{"compound": "SrCdAsI", "space_group": "R-3m", "method": "r2SCAN+rVV10", "electron mass (in the ab plane) [m_e]": 0.11}
{"compound": "C₁₃H₂₂N₂O", "space_group": "P-1, No. 2", "method": "r2SCAN+rVV10", "elastic constant (C11) [GPa]": 20.5, "elastic constant (C12) [GPa]": 5.5, "elastic constant (C13) [GPa]": 4.2, "elastic constant (C22) [GPa]": 22.8, "elastic constant (C23) [GPa]": 4.7, "elastic constant (C33) [GPa]": 39.3}
{"compound": "ZrNb₂Ru₅B₂", "space_group": "Cmmm, No. 65", "method": "r²SCAN", "states at the Fermi level [per eV per atom]": 0.24}
{"compound": "TaNb₂Te₂Se₄", "space_group": "P3m1, No. 156", "method": "r2SCAN+rVV10", "band centre from the Fermi level (filled shells, Te 5p) [eV]": -2.82, "electrons per atom (filled shells, Se 4p)": 4.3, "band centre from the Fermi level (filled shells, Se 4p) [eV]": -3.05}
{"compound": "ThV₄O₁₂", "space_group": "I4₁/acd, No. 142", "method": "r²SCAN", "formation energy [eV per atom]": -2.83}
{"compound": "Tl₃La₂YSe₆", "space_group": "C2/m, No. 12", "method": "r2SCAN+rVV10", "nearest neighbours (Y–Se) [Å]": 2.88, "nearest neighbours (La–Se) [Å]": 3.00, "nearest neighbours (Tl–Se) [Å]": 3.29}
{"compound": "LiSrN", "space_group": "Pnma", "method": "r²SCAN", "mean Bader basin volume (Li) [Å³]": 3.5, "mean Bader basin volume (Sr) [Å³]": 20.6, "mean Bader basin volume (N) [Å³]": 25.5}
{"compound": "Ca₂RhSi₂", "space_group": "C2/m, No. 12", "method": "r²SCAN", "mean interband ε2 from 800 to 2500 nm": 20}
{"compound": "Hf2RhIn", "space_group": "P4/mmm", "method": "r²SCAN", "absorption of a small sphere in water (400 to 700 nm) [μm²/μm³]": 13, "absorption of a small sphere in water (700 to 1350 nm) [μm²/μm³]": 5.4}
{"compound": "Ag₂OF₃", "space_group": "P-1, No. 2", "method": "HSE", "calculated least direct gap [eV]": 1.84}
{"compound": "YPt₂CuGa", "space_group": "I-4m2, No. 119", "method": "r²SCAN", "absorption of a small sphere in water (400 to 700 nm) [μm²/μm³]": 21, "absorption of a small sphere in water (700 to 1350 nm) [μm²/μm³]": 5.0}
{"compound": "NiPd₂Sb₆", "space_group": "P-31m, No. 162", "method": "r²SCAN", "width of hyperbolic range [eV]": 0.00, "mean interband ε2 from 800 to 2500 nm": 53}
{"compound": "Zr₃Au₅", "space_group": "P4/mmm, No. 123", "method": "r²SCAN", "unscreened plasma energy of free electrons [eV]": 2.53, "least unscreened plasma energy over polarisations [eV]": 2.05, "lowest plasmon [eV]": 12.01, "sunlight absorbed by an opaque piece [%]": 48, "daylight through a 10 nm film [%]": 24, "width of hyperbolic range [eV]": 0.00}
{"compound": "NbVO₄", "space_group": "P2₁/c, No. 14", "method": "r2SCAN+U", "net magnetic moment [μB per atom]": 0.00}
{"compound": "CsKSe", "space_group": "Pnma, No. 62", "method": "r2SCAN+rVV10", "mean Bader basin volume (Cs) [Å³]": 41.1, "mean Bader basin volume (K) [Å³]": 22.4, "mean Bader basin volume (Se) [Å³]": 49.2}
{"compound": "V₁₂Sn₃P", "space_group": "Pmmm, No. 47", "method": "r²SCAN", "field gradient Vzz (P) [×10²¹ V/m²]": -2.37, "field gradient's asymmetry (P)": 0.35}